At the r²SCAN on a learned potential's geometries level, an extra O atom in amorphous W50Si20N30 (mean over cells) (remark: a learned potential made the glass; too high, as those sites weren't relaxed in DFT) shows a median site energy of the other sites relative to the most stable site of 2.27 eV.
At the r²SCAN on a learned potential's geometries level, one argon atom introduced into the amorphous Ta4N5 structure (mean over cells) (remark: a learned potential made the glass; too high, as those sites weren't relaxed in DFT) shows a median site energy of the other sites relative to the most stable site of 5.02 eV.